Computed values

The (112) facet of Ba2AgTeO6 [No. 87] (O-terminated, with O and O beneath, from the bulk band edges) was studied in r2SCAN, where its ionization potential (IP) equals 6.16 eV.
Within HSE06, the (10-10) facet of BaSrVF6 [No. 163] (terminated by Sr (out of SrVF2), with 2 F, VF2 (out of SrVF2) and 2 F beneath, from the bulk band edges) is found to have an ionization potential (IP) of 2.82 eV.
Within r2SCAN, the (110) surface of Cu2InAlSe4 [I-4] (ending in Se over CuAl, from the bulk band edges) is found to have an ionization potential (IP) of 5.26 eV.
The (001) surface of LaAsO3 [P21/m] (ending in O over As, from the bulk band edges) was studied in r2SCAN, where its ionization potential (IP) equals 5.44 eV.
The (10-10) facet of LaFeN2 [No. 152] (N-terminated, with LaFe beneath, from the bulk band edges) was studied in HSE06, where its ionization potential (IP) equals 4.45 eV.
Within HSE06, the (100) facet of potassium oxopentachlororhenate(V) (K2ReOCl5) [No. 62] (terminated by a half layer of O2Cl2, with Re, 2 Cl, 2 K, Cl, 2 Cl, Cl, 2 K, 2 Cl, Re and O2Cl2 beneath, from the bulk band edges) is found to have an ionization potential (IP) of 6.44 eV.
Within HSE06, the (110) surface of Mg2TaN3 [Cmc21] (ending in N over MgTaN, from the bulk band edges) is found to have an ionization potential (IP) of 4.88 eV.
Within HSE06, the (100) facet of La4Cu3MoO12 [No. 11] (O-terminated, with Cu, MoO4 and 2 O beneath, from the bulk band edges) is found to have an ionization potential (IP) of 7.36 eV.
The (010) facet of SrTi2O5 [No. 63] (terminated by 2 O, with Sr beneath, from the bulk band edges) was studied in r2SCAN, where its ionization potential (IP) equals 6.05 eV.
The (010) facet of M-gadolinium niobate (terminated by 2 O, with Gd beneath, from the bulk band edges) was studied in r2SCAN, where its ionization potential (IP) equals 7.56 eV.
The (010) facet of K2MnS2 [No. 72] (K-terminated, with S beneath, from the bulk band edges) was studied in HSE06, where its ionization potential (IP) equals 3.95 eV.
The (11-20) facet of InAlVF6 [No. 149] (F-terminated, with F and F beneath, from the bulk band edges) was studied in HSE06, where its ionization potential (IP) equals 5.31 eV.
The (201) facet of calcium metatantalate (CaTa2O6) [No. 62] (terminated by 2 O, with 2 O and Ca beneath, from the bulk band edges) was studied in r2SCAN, where its ionization potential (IP) equals 6.81 eV.
The (010) facet of HgCdS2 [No. 31] (terminated by a half layer of HgS, with HgS beneath, from the bulk band edges) was studied in HSE06, where its ionization potential (IP) equals 6.31 eV.
The (001) surface of Si2BP [I-42d] (ending in half a plane of BP over 2 Si, from the bulk band edges) was studied in r2SCAN, where its ionization potential (IP) equals 5.26 eV.
The (310) facet of Na2CuAs [No. 63] (As-terminated, with Na beneath, from the bulk band edges) was studied in HSE06, where its ionization potential (IP) equals 3.82 eV.
The (001) facet of K2MnP2S6 [No. 14] (terminated by 2 S, with P beneath, from the bulk band edges) was studied in HSE06, where its ionization potential (IP) equals 6.36 eV.
Within r2SCAN+rVV10, the (01-1) facet of C14H14CuN4O8 [No. 2] (H-terminated, with H (out of CH), C (out of CH), O, H (out of CH), CN, C (out of CH) and CH beneath, from the bulk band edges) is found to have an ionization potential (IP) of 4.81 eV.
The (331) facet of antifluorite rubidium selenide (Rb-terminated, with Se beneath, from the bulk band edges) was studied in r2SCAN+rVV10, where its ionization potential (IP) equals 3.62 eV.
Within r2SCAN, the (10-1) facet of thulium pentaphosphide (TmP5) [No. 11] (P-terminated, with TmP2 beneath, from the bulk band edges) (remark: 4f levels left out) is found to have an ionization potential (IP) of 5.09 eV.
Within HSE06, the (10-17) surface of SiAsTe3 [R-3] (ending in Te over Te (out of SiTe), Si (out of SiTe), As, Te and Te, from the bulk band edges) is found to have an ionization potential (IP) of 5.03 eV.
The (110) facet of MnSn4Te5 [No. 79] (Te-terminated, with Sn beneath, from the bulk band edges) was studied in r2SCAN+rVV10, where its ionization potential (IP) equals 4.21 eV.
The (110) facet of Ca2Si5N8 [No. 9] (terminated by N (out of SiN2), with Si beneath, from the bulk band edges) was studied in r2SCAN, where its ionization potential (IP) equals 5.45 eV.
The (110) facet of FeSi-type osmium monosilicide (Si-terminated, with OsSi beneath, from the bulk band edges) was studied in r2SCAN, where its ionization potential (IP) equals 5.36 eV.